Computed values

Formula & Symmetry & Case & Functional & Result \\
\hline
AgPS & Pnma & at 1.5 GPa & HLE17 & calculated E$_g$^dir 0.890 eV \\
Sc$_4$Se$_3$SCl$_4$ & No. 42 & - & HSE06+D3 & max. Γ phonon freq. (computed cell) 334.0 cm⁻¹; alloy formation enthalpy from the Pmmn parent compounds ScSCl and ScSeCl 3.823 meV per atom \\
Sr$_2$AlAsO$_6$ & No. 225 & - & MACE-MPA-0 (machine-learned potential) & mean atomic volume 11.1 Å³/atom \\
MgZn$_2$O$_3$ & No. 139 & biaxial ε$_∥$ = +0.75%, (001) plane & LAK & mean atomic volume 9.9 Å³/atom \\
Na2YGaS4 & I-4 & - & GW (G₀W₀@PBEsol) & calculated bandgap 4.59 eV \\
ReMo$_3$Se$_8$ & No. 187 & - & HSE06+D3(BJ) & mean atomic volume 18.7 Å³/atom \\
ordered CrAl$_{0.5}$Ga$_{0.5}$S$_3$ & No. 8 & - & r²SCAN+rVV10 & E$_f$ -1.12 eV/atom \\
Pb3GeS4 & Amm2 & - & DFT-LDA & E$_f$ -0.52 eV/atom \\